crystal & symmetry & method & result \\
\hline
AlIn$_{4}$N$_{4}$Sb & #44 & PBEsol & ρ 6.347 g/cm3; avg. NN distance r$_{NN}$ 2.172 Å; unit cell dimension a 3.368 Å; lattice constant b 3.370 Å; c-axis length 30.61 Å; N-site bond length averaged over the 4 nearest neighbours 2.096 Å \\
Au$_{7}$Co$_{3}$ & #12 & PBEsol & ρ 16.87 g/cm3; avg. NN distance r$_{NN}$ 2.655 Å; unit cell dimension a 14.40 Å; lattice constant b 3.785 Å; c-axis length 5.734 Å; angle between the a and c axes of the conventional cell 101.5 degrees \\
Sr3Fe2O4Br2 & I4/mmm & r2SCAN & ρ 5.117 g/cm3; avg. NN distance r$_{NN}$ 2.386 Å; unit cell dimension a 4.014 Å; c-axis length 24.10 Å; Br-site bond length averaged over the 14 nearest neighbours 3.572 Å \\
Ir$_{2}$MnNiTa$_{2}$Zn$_{2}$ & #115 & PBEsol & ρ 14.85 g/cm3; avg. NN distance r$_{NN}$ 2.608 Å; unit cell dimension a 4.254 Å; c-axis length 6.121 Å; Mn-site bond length averaged over the 12 nearest neighbours 2.745 Å \\